Simulation summary

compound, symmetry, functional, result
hexagonal RuN₃O₃I, P6₃mc, HSE06+D3, calculated smallest direct gap 1.920 eV
tetragonal Co₃Ni, P4/nmm, PET-OMat-S (machine-learned potential), bulk modulus K 172 GPa